A neutral Al vacancy in Zr2Al2Si2C5 (space group R-3m) (33-atom cell) was studied in DFT (LDA), where its DOS within ~0.4 eV of E<sub>F</sub> equals 0.238 states/eV per atom.
A neutral Cu-on-Rh antisite (next to 6 Al and 2 Cu) in Rh6CuAl5 (space group C2/m) (36-atom cell) was studied in DFT-PBEsol, where its DOS within ~0.4 eV of E<sub>F</sub> equals 0.235 states/eV per atom.
W at the Hf position in Hf<sub>2</sub>Mg<sub>3</sub> (space group R-3m) (1 in 14) was studied in rMS-RPBEl, where its DOS within ~0.4 eV of E<sub>F</sub> equals 0.656 states/eV per atom.
Within DFT-PBEsol, Au at the Ni position in CaCu<sub>2</sub>Ni<sub>3</sub> (space group P6/mmm) (1 in 18) is found to have a DOS within ~0.4 eV of E<sub>F</sub> of 0.911 states/eV per atom.
Pt at the Ir position in GaIr<sub>3</sub>La<sub>2</sub> (space group R-3m) (1 in 12) was studied in DFT-r2SCAN, where its DOS within ~0.4 eV of E<sub>F</sub> equals 0.516 states/eV per atom.
Within DFT-PBEsol, Ag<sub>5</sub>Ca<sub>2</sub>Zn<sub>2</sub> (space group P4/mmm) is found to have a DOS within ~0.4 eV of E<sub>F</sub> of 0.384 states/eV per atom.
Within rev-vdW-DF2, GaPd<sub>4</sub>Sn<sub>3</sub>Y<sub>2</sub> (space group C222) is found to have a DOS within ~0.4 eV of E<sub>F</sub> of 0.523 states/eV per atom.
Within DFT-PBEsol, a neutral Sn-on-Ag antisite defect in AgSn<sub>2</sub> (space group I4/mmm) (27-atom cell) is found to have a DOS within ~0.4 eV of E<sub>F</sub> of 0.395 states/eV per atom.
S at the Se position (site 1 of 2) in Ge<sub>5</sub>Se<sub>6</sub> (space group C2/m) (16.7% S) was studied in DFT-PBEsol, where its DOS within ~0.4 eV of E<sub>F</sub> equals 0.397 states/eV per atom.
Mg3Zr4 (space group P63/m) was studied in revTPSS, where its DOS within ~0.4 eV of E<sub>F</sub> equals 0.882 states/eV per atom.
Within HISS, Au<sub>2</sub>Cu<sub>13</sub> (space group P-1) is found to have a DOS within ~0.4 eV of E<sub>F</sub> of 0.218 states/eV per atom.
Within r²SCAN+SOC, In at the Pd position (next to 4 Ca and 8 Pd) in CaPd<sub>6</sub>Ta (space group P4/mmm) (1 in 24) (remark: doubtful) is found to have a DOS within ~0.4 eV of E<sub>F</sub> of 0.192 states/eV per atom.